DFT results

Compound; Symmetry; Case; Functional; Remark; Energy of the lowest plasmon for the best-conducting or the mean polarisation [eV]
LiPt2Al4; R-3m; wavelength: 800, thickness: 10; PBEsol, for the best-conducting or the mean polarisation; -; 2.47
Ga₈Ge; Fmmm; -; r2SCAN, for the best-conducting or the mean polarisation; -; 14.56
La₂SrB₁₅H₂; I4/mmm; wavelength: 633, thickness: 10; PBEsol, for the best-conducting or the mean polarisation; -; 1.51
Sc₃O₄; Fd3̄m; -; r2SCAN, for the best-conducting or the mean polarisation; -; 1.97
W₂Li₃O₇; Cmc2₁; wavelength: 633, thickness: 10; r2SCAN+rVV10, for the best-conducting or the mean polarisation; -; 1.70
AgRb₃; P2₁/m; wavelength: 633, thickness: 10; r2SCAN, for the best-conducting or the mean polarisation; -; 3.83
W₅Nb₃Ti₂Si₈N₂₂; P6̄m2; -; r2SCAN, for the best-conducting or the mean polarisation; above a zero of ε1 at 1.44 eV that is too damped to count; 16.78
MgNbN2; I41/amd; -; r2SCAN, for the best-conducting or the mean polarisation; -; 2.12
VTa₃Sr₄O₁₂; Im3̄m; -; r2SCAN, for the best-conducting or the mean polarisation; -; 0.71
MnBa₂Te₆; Amm2; wavelength: 633, thickness: 10; r2SCAN+rVV10, for the best-conducting or the mean polarisation; above a zero of ε1 at 2.59 eV that is too damped to count; 12.55
half-Heusler MgAuSn; F-43m; -; r2SCAN, for the best-conducting or the mean polarisation; -; 2.16
CuLi₃S₈; C2/m; -; r2SCAN, for the best-conducting or the mean polarisation; -; 2.97
Ni₄ZrMg; F4̄3m; -; r2SCAN, for the best-conducting or the mean polarisation; above a zero of ε1 at 0.28 eV that is too damped to count; 8.56
Re₄W₃Al₄NaO₂₇; Pc; -; r2SCAN, for the best-conducting or the mean polarisation; -; 1.94
BiIn₄Te₂; I4₁/amd; -; r2SCAN+rVV10, for the best-conducting or the mean polarisation; above a zero of ε1 at 1.43 eV that is too damped to count; 13.11
Ga₃Ir₃Ge₄; Im3̄m; -; r2SCAN, for the best-conducting or the mean polarisation; above a zero of ε1 at 1.37 eV that is too damped to count; 19.79